First-principles data

crystal, space group, system, functional, substitution energy E_sub [eV]
GeSi3O8, Cmmm, "Al substitutional on Ge, 1 out of 4", r²SCAN, -2.38
Ga2NP, P3m1, "Te substituting for P, 1 in 9", GGA-PBEsol, 1.50